Computed values

We ran DFT (PBEsol) on neutral N at an interstitial site in Hf$_3$Rh$_2$NiGa$_2$Al (Cm, #8) (27-site supercell) and found that its mean density of states in a window of roughly ±0.4 eV centred on E$_F$ is 0.483 states/eV per atom. When YLuLa$_6$O$_2$ (Pmma, #51) is calculated with DFT (r2SCAN), the mean density of states in a window of roughly ±0.4 eV centred on E$_F$ is 0.899 states/eV per atom. We ran WC on Y$_6$Ga$_2$O (Fm$\bar{3}$m, #225) and found that its mean density of states in a window of roughly ±0.4 eV centred on E$_F$ is 0.882 states/eV per atom. When a P-on-S substitution in TiSn$_3$S$_4$Te$_4$ (C2/m, #12) (1 out of 12) is calculated with HISS, the mean density of states in a window of roughly ±0.4 eV centred on E$_F$ is 0.168 states/eV per atom. When a neutral Pd vacancy (site 2 of 5) in Hf3Pd12Ag (P4/mmm) (32-atom cell) is calculated with DFT (PBEsol), the mean density of states in a window of roughly ±0.4 eV centred on E$_F$ is 0.428 states/eV per atom. We ran hybrid DFT (HSE06) on a Cl-on-B substitution (9-fold site) in Nb$_3$B$_4$ (C2/m, #12) (1 out of 20) and found that its mean density of states in a window of roughly ±0.4 eV centred on E$_F$ is 0.261 states/eV per atom. We ran HISS on an Al-on-Ge substitution in GaGe$_2$Bi (I$\bar{4}$2d, #122) (1 out of 16) and found that its mean density of states in a window of roughly ±0.4 eV centred on E$_F$ is 0.114 states/eV per atom. We ran DFT (r2SCAN) on neutral Al on the Ga site in Fe$_5$GaAl$_2$ (I4/mmm, #139) (32-site supercell) (remark: doubtful: it relaxed to a cell whose proportions differ from the given one's by over 8%) and found that its mean density of states in a window of roughly ±0.4 eV centred on E$_F$ is 0.668 states/eV per atom, its spin polarization P close to the Fermi level is -43.85 %, its total spin magnetic moment of the cell is 47.31 Bohr magnetons and its maximum spin magnetic moment on a single atom is 2.727 Bohr magnetons. When an Au-on-Pd substitution in BaPdSnSi$_2$ (I4mm, #107) (1 out of 5) is calculated with DFT (r2SCAN), the mean density of states in a window of roughly ±0.4 eV centred on E$_F$ is 0.316 states/eV per atom. We ran hybrid DFT (HSE06) on a Hf-on-Sr substitution in SrRuRhP$_2$ (I$\bar{4}$m2, #119) (1 out of 5) (remark: doubtful: the cell's symmetry or starting geometry may have kept it from a lower structure) and found that its mean density of states in a window of roughly ±0.4 eV centred on E$_F$ is 0.314 states/eV per atom. We ran hybrid DFT (HSE06) on a vanadium-on-Ti substitution in ScTi$_2$Fe$_3$ (P4/mmm, #123) (1 out of 8) and found that its mean density of states in a window of roughly ±0.4 eV centred on E$_F$ is 0.237 states/eV per atom. When Hf$_4$SiC$_2$ (P2$_1$/m, #11) is calculated with DFT (PBEsol), the mean density of states in a window of roughly ±0.4 eV centred on E$_F$ is 0.405 states/eV per atom. We ran HSE12s+SOC on La$_8$Ge$_5$Bi (I$\bar{4}$, #82) and found that its mean density of states in a window of roughly ±0.4 eV centred on E$_F$ is 0.522 states/eV per atom. When La$_2$Rh$_3$AlSi$_4$ (P$\bar{4}$m2, #115) is calculated with LAK, the mean density of states in a window of roughly ±0.4 eV centred on E$_F$ is 0.522 states/eV per atom. When Nb$_3$MoCo$_3$ (P6mm, #183) is calculated with DFT (r2SCAN), the mean density of states in a window of roughly ±0.4 eV centred on E$_F$ is 0.919 states/eV per atom, the G$_{VRH}$ is 127.0 GPa, the Young's modulus (Voigt–Reuss–Hill average) is 322.6 GPa, the isotropic Poisson ratio (VRH) is 0.271, the polycrystalline longitudinal sound velocity is 6.588 km/s and the polycrystalline shear wave velocity is 3.695 km/s. When Co$_7$Ni$_2$ (P$\bar{3}$1m, #162) is calculated with vdW-DF-cx, the mean density of states in a window of roughly ±0.4 eV centred on E$_F$ is 1.147 states/eV per atom, the spin polarization P close to the Fermi level is -63.75 % and the maximum spin magnetic moment on a single atom is 1.698 Bohr magnetons. When Co substituting for Ni in Zr3IrNi2Zn3 (P-62m) (1 in 6) is calculated with r2SCAN+rVV10, the mean density of states in a window of roughly ±0.4 eV centred on E$_F$ is 0.663 states/eV per atom. We ran r2SCAN+rVV10 on neutral Pd on the Te site (site 3 of 3) in PdTa$_2$Te$_6$ (C2/m, #12) (27-site supercell) and found that its mean density of states in a window of roughly ±0.4 eV centred on E$_F$ is 0.328 states/eV per atom. When a Pb-on-Zr substitution (next to 6 N) in HfZr$_3$CN$_3$ (P4mm, #99) (1 out of 12) is calculated with DFT (PBEsol), the mean density of states in a window of roughly ±0.4 eV centred on E$_F$ is 0.274 states/eV per atom. When a W-on-Sc substitution in ScRhAu$_2$ (P4/mmm, #123) (1 out of 8) is calculated with DFT (PBEsol), the mean density of states in a window of roughly ±0.4 eV centred on E$_F$ is 0.453 states/eV per atom. When a Sb-on-Y substitution in AlB2-type yttrium disilicide (1 out of 8) is calculated with HSE12+SOC, the mean density of states in a window of roughly ±0.4 eV centred on E$_F$ is 0.436 states/eV per atom. When SrRuNiSi2 (I-4m2) is calculated with hybrid DFT (HSE06), the mean density of states in a window of roughly ±0.4 eV centred on E$_F$ is 0.266 states/eV per atom. We ran hybrid DFT (HSE06) on a Cl-on-O substitution in Ba$_2$HfFeO$_6$ (Fm$\bar{3}$m, #225) (1 out of 18) and found that its mean density of states in a window of roughly ±0.4 eV centred on E$_F$ is 0.068 states/eV per atom, its spin polarization P close to the Fermi level is 100 %, its total spin magnetic moment of the cell is 13 Bohr magnetons and its maximum spin magnetic moment on a single atom is 3.895 Bohr magnetons. When ScRhGaAl$_4$ (P4/mmm, #123) is calculated with rev-vdW-DF2, the mean density of states in a window of roughly ±0.4 eV centred on E$_F$ is 0.292 states/eV per atom.